Simulation summary

Calculations on Ta on Hf's site next to Y on Hf's site in HfO2 (space group Pca21) (in its lowest form at each charge) with HSE06 (remark: not checked against measurements) yield a relaxation volume in charge state -1 with the Fermi level at the valence band maximum of 5.7 Å^3 and a V_rel (q = -1, E_F = CBM) of 4.3 Å^3.
With HSE06, we obtain for a complex of a substitutional zirconium impurity at the aluminum site and a native nitrogen interstitial in wurtzite aluminum nitride (in its lowest form at each charge) (remark: not checked against measurements) a relaxation volume in charge state -2 with the Fermi level at the valence band maximum of 17.6 Å^3, a V_rel (q = -2, E_F = CBM) of 3.6 Å^3, a rate of change of the formation energy with equibiaxial tensile strain in (001), charge -2, Fermi level at the top of the valence band of -676 meV/%, a dE_f/dε for uniaxial stress ∥ [100] (ε > 0 in tension, q = -2, E_F = E_VBM, min. over orientations) of -266 meV/% and a max. dE_f/dε over orientations (uniaxial stress ∥ [100], tensile ε > 0, q = -2, E_F = E_VBM) of -187 meV/%.
Calculations on a complex of a substitutional lithium impurity at the gallium site and a substitutional manganese impurity at the gallium site in alpha-gallium nitride (in its lowest form at each charge) with r²SCAN (remark: not checked against measurements) yield a relaxation volume of the defect with charge 0 of -1.0 Å^3, a slope of the defect formation energy versus biaxial strain in the (001) plane (tensile positive) for charge state 0 of 6 meV/%, a strain derivative of the defect formation energy for uniaxial stress along [100] (tensile strain positive), charge state 0, minimum over defect orientations of 0 meV/% and a strain derivative of the defect formation energy for uniaxial stress along [100] (tensile strain positive), charge state 0, maximum over defect orientations of 6 meV/%.
Calculations on a complex of a substitutional carbon impurity at the oxygen site and a substitutional magnesium impurity at the zirconium site in monoclinic zirconium dioxide (space group P2_1/c) (in its lowest form at each charge) with r²SCAN (remark: not checked against measurements) yield a relaxation volume in charge state +4 with the Fermi level at the valence band maximum of 10.0 Å^3, a V_rel (q = +4, E_F = CBM) of 10.5 Å^3, a rate of change of the formation energy with equibiaxial tensile strain in (001), charge +4, Fermi level at the top of the valence band of -72 meV/% and a slope of defect formation energy vs. tensile strain, uniaxial stress along [100], charge +4, Fermi level at the valence band edge of 52 meV/%.
With PBEsol, we obtain for interstitial Si in theta-Al2O3 (space group C2/m) (in the lowest form on its migration path) (remark: not checked against measurements) a relaxation volume of the defect with charge 0 of 19.2 Å^3.